Simulation summary

## freestanding (110)-oriented HfO2 thin film 8 cation layers thick, cut from the ferroelectric orthorhombic Pca2_1 phase, bulk P ∥ c, 1×2 cell, adsorbate-free
LDA on r²SCAN+rVV10 geometries results
remark: not checked against measurements
surface energy σ (mean of both faces): 1.87 J m⁻²
E − E(bulk monoclinic P21/c): 582.0 meV per cation
parent-crystal ΔE vs. bulk monoclinic (P21/c): 48.6 meV per cation
size of the vacuum-level shift from one face to the other: 0.00 eV

## a free-standing (110) film of 8 cation layers cut from polar orthorhombic (Pca21) Hf0.5Zr0.5O2, polar axis c, Hf and Zr in alternate planes, with 2 H2O taken up on each face per 37 Å² cell
one-shot HSE06 on r²SCAN+rVV10 orbitals and geometries results
remark: the same calculation in r2SCAN+rVV10 missed its lab check
surface energy σ (mean of both faces, relative to the crystal and free H2O at 0 K): 0.08 J m⁻²
average adsorption energy E_ads per H2O molecule, referenced to the clean slab (negative if favourable): -1.741 eV

## a free-standing (-111) film of 5 cation layers cut from monoclinic (P21/c) ZrO2, at +1.5% biaxial strain, bare
PBEsol on r²SCAN+rVV10 geometries results
remark: not checked against measurements
surface energy σ (mean of both faces, relative to the equally strained crystal): 1.14 J m⁻²
E_rel (ref. bulk m-phase, P21/c, at zero strain): 349.3 meV per cation
E_bulk(parent crystal, same strain) − E_bulk(monoclinic P21/c, unstrained): 23.9 meV per cation
size of the vacuum-level shift from one face to the other: 0.00 eV